DFT results

KLiWO₄ (potassium lithium tungstate) (I4̄); GGA-PBEsol; bulk modulus 26 GPa
Cu₂Pd₈Fe (C2/m); MACE-MPA-0 (machine-learned potential); bulk modulus 155 GPa
Zr₃C (P6₃22); SevenNet-0 (machine-learned potential); bulk modulus 109 GPa
Pd5Pt (P-62m); EAM (force field); bulk modulus 192 GPa
InAg₂Ca₃ (P4/mmm); HSE06; bulk modulus 35 GPa
TiPtSi (P-62m); GGA-PBEsol; bulk modulus 205 GPa
Li4IrO4 (I4/m); r²SCAN (remark: not the ground state); bulk modulus 66 GPa
ZnPd₂PtSc₄ (R3̄m); MACE-MPA-0 (machine-learned potential); bulk modulus 95 GPa
Lu3MnFeSb3O14 (R-3m); PET-OMat-S (machine-learned potential) (remark: not the ground state); bulk modulus 161 GPa
Rb₂Sb₂OSe₃ (P1); GGA-PBEsol; bulk modulus 12 GPa
SrAt2 (P-3m1), on the lattice of CaAt2; r2SCAN+D3(BJ); bulk modulus 21 GPa
Y2Ga2Ge2N (I4/mmm); PET-OMAD-S (machine-learned potential); bulk modulus 86 GPa
Rh₃RuZr₂Hf₂ (P1); MACE-MPA-0 (machine-learned potential); bulk modulus 156 GPa
ZnPt₂Sc (P4/mmm); MACE-MPA-0 (machine-learned potential); bulk modulus 150 GPa
Zn₂Pt₂La (I4/mmm); HSE06; bulk modulus 107 GPa
TlAg₂RbSe₂ (P3̄m1); r²SCAN; bulk modulus 35 GPa
CdHg5S2Te4 (P3m1); GGA-PBEsol; bulk modulus 45 GPa
HgCd₂PbSe₄ (Aem2); PET-OMat-S (machine-learned potential); bulk modulus 39 GPa
Au₈Pt₃ (C2/m); SevenNet-0 (machine-learned potential); bulk modulus 165 GPa
Ca2Se3 (P-1); LDA; bulk modulus 50 GPa
Ti₃WHfC₅ (R3m); PET-MAD-S 1.6 (machine-learned potential); bulk modulus 237 GPa
AlCu₂ (I4/mmm); SOGGA11; bulk modulus 125 GPa
WNa₄O₅ (I4); GGA-PBEsol; bulk modulus 45 GPa
AgAlSe₂ (silver aluminum diselenide) (P4₂/m); r²SCAN; bulk modulus 11 GPa
CI₅NS₂ (P1̄); PET-MAD-S 1.6+D3(BJ) (machine-learned potential) (remark: doubtful: it relaxed to a cell whose proportions differ from the given one's by over 8%); bulk modulus 8 GPa
CaF2-type iron disilicide; GGA-PBEsol; bulk modulus 189 GPa [measured: FeSi2 (Cmce): bulk modulus 243.5 GPa]
Cd₂Mg₂S₂SeTe (Amm2); PET-OMat-S (machine-learned potential); bulk modulus 45 GPa
Ni₂Rh₅Re (I4/mmm); PET-OMat-S (machine-learned potential); bulk modulus 239 GPa
Cs2BaCdAs2 (C2); SevenNet-0 (machine-learned potential); bulk modulus 13 GPa
AlLu₄Mg₃ (P4/mmm); HSE06; bulk modulus 51 GPa
IrTa₄ (I4/m); SevenNet-0 (machine-learned potential); bulk modulus 216 GPa
Ag₃Ni₄W (I4/mmm); r²SCAN; bulk modulus 170 GPa